Simulation summary

Crystal & Case & Method & Remark & Result \\
\hline
bare Ru(0001) surface & As atom (bonded to 3 H, and to Ru of the surface) of intact adsorbed AsH3, adsorbed at a surface density of 0.99 × 10¹⁴ per cm² & r2SCAN+rVV10 & at best metastable, as a reacted form is lower & bond length As-H 1.51 Å; bond length As-Ru (to the surface) 2.42 Å; height above the adsorbate-free surface's top heavy atom 2.5 Å \\
bare Rh(111) surface & As atom (bonded to 3 H, and to Rh of the surface) of intact adsorbed AsH3, adsorbed at a surface density of 1.01 × 10¹⁴ per cm² & r2SCAN+rVV10 & at best metastable, as a reacted form is lower & bond length As-H 1.51 Å; bond length As-Rh (to the surface) 2.34 Å; height above the adsorbate-free surface's top heavy atom 2.4 Å \\